Calculations on an ordered monolayer of the amine C18H39N (R-NH2 → RNH2*, R = octadecyl) on bare AlN(10-10) (3.24 molecules per nm², 1 per cell) with optB88-vdW on rev-vdW-DF2 geometries (remark: not checked against measurements; protons moved, so the layer isn't quite the equation's product) yield a ΔE_rxn per molecule (vs uncoated surface + gas, negative if favourable) of -4.55 eV. With r2SCAN+rVV10 on rev-vdW-DF2 geometries, we obtain for an ordered monolayer of the thiol C6HF5S (R-SH → RS* + H*, R = pentafluorophenyl, H* on a surface anion) on unmodified GaN (10-10) surface (4.06 molecules per square nanometre, with 2 in the computational cell) (remark: not checked against measurements) a ΔE_rxn per molecule (vs uncoated surface + gas, negative if favourable) of -3.20 eV. Calculations on an ordered monolayer of the alcohol C4H10O (R-OH → RO* + ½ H2, R = butyl) on bare Cu(100) (5.26 molecules per nm², 2 per cell) with optB88-vdW on rev-vdW-DF2 geometries (remark: not checked against measurements) yield a ΔE_rxn per molecule (vs uncoated surface + gas, negative if favourable) of -0.89 eV. Calculations on an ordered monolayer of the phosphonic acid C2H7O3P (R-PO(OH)2 → RPO3H* + H*, R = ethyl, H* on a surface anion) on rutile SnO2, clean (110) surface (4.66 molecules per square nanometre, with 2 in the computational cell) with rev-vdW-DF2 (remark: not checked against measurements; sensitive to the slab's thickness; not every molecule is bonded to the surface) yield a ΔE_rxn per molecule (vs uncoated surface + gas, negative if favourable) of -2.66 eV and a ΔE_rxn per unit area (vs uncoated surface + gas, negative if exothermic) of -12.4 eV/nm². With rev-vdW-DF2, we obtain for an ordered monolayer of the carboxylic acid C12H24O3 (R-COOH → RCOO* + ½ H2, R = 11-hydroxyundecyl) on unmodified TiN (100) surface (3.74 molecules per square nanometre, with 1 in the computational cell) (remark: not checked against measurements) a ΔE_rxn per molecule (vs uncoated surface + gas, negative if favourable) of -3.22 eV, a ΔE_rxn per unit area (vs uncoated surface + gas, negative if exothermic) of -12.0 eV/nm² and a bare-substrate work function of 3.20 eV. With r2SCAN+rVV10 on rev-vdW-DF2 geometries, we obtain for an ordered monolayer of the phosphonic acid C12H27O3P (R-PO(OH)2 → RPO3H* + ½ H2, R = dodecyl) on unmodified NiAl (110) surface (4.33 molecules per square nanometre, with 1 in the computational cell) (remark: not checked against measurements) a ΔE_rxn per molecule (vs uncoated surface + gas, negative if favourable) of -3.32 eV and a bare-substrate work function of 4.90 eV. With r2SCAN+rVV10 on rev-vdW-DF2 geometries, we obtain for an ordered monolayer of the phosphonic acid C12H27O3P (R-PO(OH)2 → RPO3* + H2, R = dodecyl) on bare Al(111) (4.84 molecules per nm², 1 per cell) (remark: not checked against measurements; a thicker slab binds a little more weakly; the molecules pull a cation off the surface, and may etch it) a ΔE_rxn per molecule (vs uncoated surface + gas, negative if favourable) of -4.97 eV. With optB88-vdW on rev-vdW-DF2 geometries, we obtain for an ordered monolayer of the phosphonic acid C8H19O3P (R-PO(OH)2 → RPO3* + H2, R = octyl) on bare RuAl(110) (3.19 molecules per nm², 2 per cell) (remark: not checked against measurements; r2SCAN+rVV10's magnetism here may be an artefact; the molecules pull a cation off the surface, and may etch it) a ΔE_rxn per molecule (vs uncoated surface + gas, negative if favourable) of -3.69 eV. Calculations on an ordered monolayer of the carboxylic acid C7HF5O2 (R-COOH → RCOO* + ½ H2, R = pentafluorophenyl) on clean Ir(111) single-crystal surface (3.14 molecules per square nanometre, with 2 in the computational cell) with r2SCAN+rVV10 on rev-vdW-DF2 geometries (remark: not checked against measurements; a thicker slab probably binds a little more strongly) yield a ΔE_rxn per molecule (vs uncoated surface + gas, negative if favourable) of -1.49 eV. Calculations on an ordered monolayer of the carboxylic acid C5H10O2 (R-COOH → RCOO* + ½ H2, R = butyl) on bare WC(0001), ending in W (5.47 molecules per square nanometre, with 2 in the computational cell) with BEEF-vdW on rev-vdW-DF2 geometries (remark: not checked against measurements; a carboxylate has bent over, and binds through its carbon too) yield a ΔE_rxn per molecule (vs uncoated surface + gas, negative if favourable) of -1.73 eV. With optB88-vdW on rev-vdW-DF2 geometries, we obtain for an ordered monolayer of the aminosilane C16H37NSi (O-H* + R-SiMe2(NMe2) → O-SiMe2R* + HNMe2, R = dodecyl) on hydroxylated wurtzite ZnO(0001), with 5.6 bridging OH per nm² (2.22 molecules per square nanometre, with 2 in the computational cell) (remark: not checked against measurements; the polar slab has an unscreened field) a ΔE_rxn per molecule (vs uncoated surface + gas, negative if favourable) of -2.09 eV. Calculations on an ordered monolayer of the sulfonic acid C18H38O3S (R-SO3H → RSO3* + ½ H2, R = octadecyl) on bare Pt(111) (3.75 molecules per nm², 1 per cell) with BEEF-vdW on rev-vdW-DF2 geometries (remark: not checked against measurements) yield a ΔE_rxn per molecule (vs uncoated surface + gas, negative if favourable) of -1.32 eV and a bare-substrate work function of 5.93 eV. With optB88-vdW on rev-vdW-DF2 geometries, we obtain for an ordered monolayer of the sulfonic acid C12H26O3S (R-SO3H → RSO3* + H*, R = dodecyl, H* on a surface anion) on rutile TiO2, clean (110) surface (2.61 molecules per square nanometre, with 1 in the computational cell) (remark: not checked against measurements; sensitive to the slab's thickness) a ΔE_rxn per molecule (vs uncoated surface + gas, negative if favourable) of -3.58 eV.